MnFe2Pt4Ni4 (Immm, No. 71) by SevenNet-0 (machine-learned potential) -> E_form -0.10 eV/atom
Ti4Pt4GeSi3 (R3m, No. 160), neutral vacancy on the silicon sublattice (site 3 of 3), calculated in a cell of 36 atoms by DFT-PBEsol (remark: doubtful: the moment doesn't fit the electron count, so bands are partly filled on this k-mesh) -> total magnetic moment per cell 0.834 μB, maximum local spin moment 0.083 μB
Ga4TeS3 (Cm), sheet, 1 layer by r2SCAN+D3(BJ) (remark: doubtful) -> ionization potential 5.41 eV
GeBiSbTe4 (P2), neutral Bi-on-Te antisite (next to 1 Bi, 1 Ge and 2 Sb), 28-atom cell, from the pure elements by DFT (LDA) -> defect formation energy 0.49 eV
In5N4P (R3m, No. 160), (11-20) surface, film thickness 7.2 Å by DFT-PBEsol -> ionization potential 5.09 eV
Pd3Se2 (R3, No. 146), sulfur on the selenium site, 1 out of 14 by optB88-vdW (remark: doubtful: it includes the strain energy of another functional's geometry) -> substitution energy -0.17 eV
SrPb3Sb2O (Imm2, No. 44) by DFT (r2SCAN) -> average Pb nearest-neighbor distance 2.644 angstrom
Mo2Ru5 (R-3m, No. 166) by vdW-DF3-opt1 -> calculated E_g 0.00 eV
BaSbAs (P3m1, No. 156) by hybrid DFT (HSE06) -> density of electronic states g(E) within roughly 0.4 eV on either side of the Fermi level 0.227 states/eV per atom
TaWMo2 (Immm, No. 71) by PET-OMAD-S (machine-learned potential) -> bulk modulus B_0 249 GPa
SrCuRhSb2 (P4/nmm, No. 129), (100) surface, film thickness 9.1 Å by DFT-PBEsol -> surface energy σ 0.82 J/m²
GeSi5 (P2/c, No. 13), (010) surface, H-terminated 10.9 Å slab by r2SCAN+rVV10 (remark: doubtful: the cell's symmetry or starting geometry may have kept it from a lower structure) -> electron affinity (EA) 3.71 eV
Y5BSe4 (I4/m, No. 87), neutral vacancy on the yttrium sublattice (next to 2 B and 4 Se), calculated in a cell of 40 atoms by optB88-vdW -> density of electronic states g(E) within roughly 0.4 eV on either side of the Fermi level 0.313 states/eV per atom
FeCoP4 (P2/m, No. 10), carbon on the phosphorus site (next to 2 Co, 1 Fe and 1 P), 1 out of 16 by DFT-PBEsol -> substitution energy 3.12 eV
layered LiMoO2 (R-3m, No. 166) by DFT (r2SCAN) -> E_form -2.00 eV/atom
V2WTa2C5 (R3m, No. 160), neutral vacancy on the carbon sublattice (site 3 of 5), 40-atom cell, chemical potentials of the pure elements by hybrid DFT (HSE06) (remark: doubtful: it includes the strain energy of another functional's geometry) -> defect formation energy -0.21 eV
SiBi4Te7 (P-3m1, No. 164), tin on the bismuth site (site 1 of 2), 1 out of 16 by DFT (LDA) -> substitution energy 0.03 eV
Ba2ZnSi3 (Fmmm, No. 69), neutral vacancy on the silicon sublattice (site 2 of 2), 24-atom cell, chemical potentials of the pure elements by MACE-MPA-0 (machine-learned potential) -> defect formation energy 1.50 eV
SrMg5P4 (P-3m1, No. 164), neutral native strontium interstitial, calculated in a cell of 40 atoms by hybrid DFT (HSE06) -> calculated largest E_g near the Fermi energy 1.619 eV, calculated E_LUMO − E_HOMO 0.000 eV
TaW4Ge2Si8 (I4/mmm, No. 139), aluminum on the silicon site (site 2 of 4), 12.5% Al-doped by r2SCAN+SOC -> density of electronic states g(E) within roughly 0.4 eV on either side of the Fermi level 0.225 states/eV per atom
SrIn2I4 (C2/m), Br substituting for I (3-fold site), 1 in 20 by RS-DDH -> calculated largest E_g near the Fermi energy 3.259 eV, calculated E_LUMO − E_HOMO 3.259 eV
RbCl3 (P-1, No. 2), (100) surface, film thickness 22.0 Å by DFT (r2SCAN) (remark: doubtful: the cell may not be fully relaxed) -> surface energy σ 0.08 J/m²
CoCuAl3 (R3m, No. 160) by hybrid DFT (HSE06) -> calculated E_g 0.00 eV
LiZrMn2Se6 (P-3m1, No. 164), neutral vacancy on the selenium sublattice (next to 3 Zr), calculated in a cell of 30 atoms by DFT (r2SCAN) -> density of electronic states g(E) within roughly 0.4 eV on either side of the Fermi level 0.448 states/eV per atom, spin polarization near the Fermi level 63.58 %, maximum local spin moment 3.811 μB